With r²SCAN+rVV10, we obtain for the hydroxylated (010) face of beta-Ga2O3, originally bearing 5.8 terminal and 5.8 bridging OH per square nanometer, of which 0.7 per square nanometer are replaced by chlorine (1.37 nm² slab cell) (remark: from a provisional projection) a mean ICOHP per Cl-Ga bond, added Cl with 1 Ga neighbors of -6.03 eV and an average Cl–Ga ICOBI of added Cl atoms coordinated to 1 Ga of 0.74.
Calculations on structurally rearranged OH-functionalized amorphous InGaZnO4 that has adsorbed 1.7 HCl molecules per square nanometer (1.16 nm² slab cell) with r²SCAN+rVV10 (remark: a rebuilt layer, which a real surface needn't reach; from a provisional projection; one patch of a glass that a learned potential made) yield a mean ICOHP per Cl-Ga bond, added Cl with 1 Ga neighbors of -6.67 eV and an average Cl–Ga ICOBI of added Cl atoms coordinated to 1 Ga of 0.83.